DFT results

| Formula | Case | Method | Remark | Quadrupole coupling C_Q of ¹¹⁵In [MHz] | Field-gradient asymmetry η |
|---|---|---|---|---|---|
| a-InGaZnO4 (low density, 4.75 g/cc) | In atom (neighbours O at 2.05, 2.12, 2.14 and 2.26 Å; H at 1.85 Å; nearest metal Zn at 3.09 Å; 1.85 Å from the defect) at an O vacancy holding one H (charge -1; as H on metal; the missing O was bonded to 2 In and 1 Ga; nearest metals Ga at 1.9 Å, In at 2.0 Å, In at 2.2 Å, Zn at 3.3 Å and Zn at 3.4 Å) | HSE06 on r2SCAN geometries | such values missed their lab check, which had only other elements; a learned potential made the glass; the structure isn't a minimum in HSE06; metals trap two of the electrons, and in HSE06 such forms are almost never as stable as charge +1 | 141 | 0.37 |